DFT results

[DFT-r2SCAN] LaPdNiSb2 (space group P4/nmm), neutral Sb-on-Pd antisite, 30-atom cell: average outward displacement of the defect's nearest neighbors = 0.281 Å, maximum host-atom displacement = 0.290 Å
[MS-B86bl] Y5SiSe4 (space group I4/m, no. 87): DOS near E_F (about ±0.4 eV) = 0.401 states/eV per atom
[DFT-HSE06] BaMnF4 (space group Cmc21, no. 36), chromium dopant on a manganese site, substitution level 1/4 (remark: not the ground state): total spin magnetic moment of the cell = 19 μB, maximum site-projected spin moment = 4.434 μB
[DFT-PBEsol] BaN3Br (space group P21/m, no. 11): conduction-band effective mass = 0.97 m_e
[DFT-r2SCAN] CrVMoO7 (space group P-1, no. 2): maximum site-projected spin moment = 2.441 μB
[DFT-HSE06] CsPdBr3 (space group C2/m, no. 12), (010) facet, 10.7 Å thick film: calculated minimum direct band gap = 2.899 eV
[SevenNet-0 (machine-learned potential)] SrMg2F6 (space group P-31m, no. 162): polycrystalline shear modulus in the Voigt-Reuss-Hill approximation = 28.07 GPa, isotropic Young's modulus in the Voigt–Reuss–Hill (VRH) scheme = 73.28 GPa, elastic modulus C11 = 106.8 GPa, elastic modulus C12 = 46.58 GPa, elastic modulus C13 = 45.93 GPa, elastic modulus C33 = 79.53 GPa
[DFT-HSE06] MgCdHgTe3 (space group P-4m2, no. 115), vanadium dopant on a cadmium site, substitution level 1/4: calculated widest gap in the density of states around E_F = 0.737 eV, calculated energy of the lowest unoccupied state relative to the highest occupied state = 0.737 eV, total spin magnetic moment of the cell = 3 μB, maximum site-projected spin moment = 2.610 μB